hybrid DFT (HSE06) gives a (100)-oriented surface of BaAg<sub>2</sub>Bi<sub>2</sub> (space group P4/nmm, tetragonal) (4.9 Å film) (remark: doubtful: it includes the strain energy of another functional's geometry) a surface energy of 0.50 J/m². PET-OMat-S (machine-learned potential) predicts that a neutral Sn vacancy (VSn) in SnPtGe (space group F-43m, cubic) (24-atom cell, from the pure elements) has a formation energy of 1.18 eV. LDA+SOC predicts that Ta substituting for Pb in PbO (space group P4/nmm) (25% Ta) has a theoretical widest gap near the Fermi level of 0.932 eV and a theoretical gap between filled and empty levels of 0.000 eV. Measurements on undoped PbO (α-PbO litharge, tetragonal, P4/nmm) find a band gap of 1.92 eV. DFT (r2SCAN) gives a (100)-oriented surface of V<sub>5</sub>Pd<sub>7</sub> (space group C2/m, monoclinic) (8.1 Å film) (remark: doubtful: the cells may be in different spin or electronic states, so their differences needn't come from the stated change) a surface energy of 2.24 J/m². DFT (PBEsol) gives a (110)-oriented surface of Ta<sub>4</sub>Ru<sub>3</sub>Al (space group P4/mmm, tetragonal) (4.2 Å film) a density of states within about 0.2 eV of the Fermi level of 1.038 states/eV per atom. PET-MAD-S 1.6 (machine-learned potential) gives In2PAs (space group P-6m2) (remark: without LO-TO splitting) a highest zone-center phonon of 203 cm⁻¹. DFT (LDA) predicts that neutral Ru on the Pt site (RuPt) (5-fold site) in Y<sub>2</sub>RuPt<sub>3</sub>Ga<sub>4</sub> (space group P-4m2, tetragonal) (40-atom cell) has a density of states within about 0.4 eV of the Fermi level of 0.519 states/eV per atom. DFT (r2SCAN) gives InGa3V4O16 (space group C2) a formation energy of -2.30 eV per atom.